First-principles data

Within LAK on r2SCAN geometries, a Zn atom (neighbours O at 1.93, 1.93, 2.15 and 2.27 Å; H at 1.80 Å; nearest metal Zn at 2.96 Å; 1.8 Å from the defect) at interstitial H (charge 0; as H on metal; nearest metals Zn at 1.8 Å, Zn at 1.8 Å, Zn at 2.5 Å, Zn at 2.6 Å and Ga at 2.8 Å) in low-density amorphous structure of InGaZnO4 at 5.53 grams per cubic centimetre (remark: a learned potential made the glass; the structure isn't a minimum in HSE06; this form is never the stable one in HSE06) is found to have a s-like net spin within the atom's PAW radius of -0.005 electrons, a spin-up minus spin-down p occupancy of the atom's PAW sphere of 0.017 electrons and an atomic d spin population ρ_d within the PAW radius of 0.046 electrons.